Calculations on Hf5TiMo2N4 (space group C2, No. 5) with optB88-vdW (remark: doubtful: it includes the strain energy of another functional's geometry) yield a heat of formation of -1.2 eV atom⁻¹.
Calculations on the (11-20) surface plane of PbHgS2 (space group R3m, No. 160) (thickness t = 8.2 Å) with LAK yield a conduction band minimum below the vacuum level of 3.6 eV.
With GGA-PBEsol, we obtain for the (11-20) surface plane of In4GaP2As3 (space group R3m, No. 160) (thickness t = 8.4 Å) a specific surface energy of 0.5 J/m^2.
With GGA-PBEsol, we obtain for ordered LaIn0.5Ga5.5 (space group Cm, No. 8) a heat of formation of -0.4 eV atom⁻¹.
Calculations on MgZnIn4O8 (space group F-43m) with LDA yield a compression modulus of 158 GPa.
With GGA-PBE, we obtain for Ca3Si5Ge (space group R3) a mass density of 2.794 g cm⁻³, a ⟨dNN⟩ of 2.622 angstrom, a cell length a of 6.793 angstrom, a unit cell dimension c of 14.87 angstrom, a mean interatomic distance between germanium and its 3 nearest neighbouring atoms of 2.489 angstrom and a mean interatomic distance between silicon and its 3 nearest neighbouring atoms of 2.424 angstrom.
Calculations on the (11-20) surface plane of Ag2F (disilver fluoride) (space group P-3m1, No. 164) (thickness t = 5.8 Å) with r²SCAN yield a density of states N(E) averaged over approximately EF ± 0.2 eV of 0.143 states/eV per atom.
Calculations on the (110) surface plane of GaSnTe2 (space group P4/mmm, No. 123) (thickness t = 15.2 Å) with PET-MAD-S 1.6 (machine-learned potential) yield a specific surface energy of 0.2 J/m^2.
Calculations on the (001) surface of LiTiO2 (space group I41/amd) (8.4 Å film) with r²SCAN+rVV10 yield a work function φ of 2.3 eV.
Calculations on the point defect Bi_Se in Ga4TeSeS2 (space group P3m1, No. 156) (1/4 substitution) with PBE+D3(BJ) yield a cell length a of 3.771 angstrom, a unit cell dimension c of 16.07 angstrom, a mean dopant–neighbour distance over the 3 closest atoms of 2.739 angstrom and a volumetric strain based on volume per atom of 1.175 %.
Calculations on fluorite-type lutetium dihydride with revPBE+D3(BJ) yield a density of states N(E) averaged over approximately EF ± 0.2 eV of 0.194 states/eV per atom and an average electron speed at the Fermi level of 7.179 10⁵ m/s.
Calculations on Nb3Sb (space group Pm-3n, No. 223) with PET-OMat-S (machine-learned potential) yield a shear modulus (VRH average) of 52.69 GPa, a Young's modulus (Voigt–Reuss–Hill average) of 141.8 GPa, a C11 of 237.0 GPa, a C12 of 111.9 GPa, a C44 of 46.97 GPa and a νH of 0.346.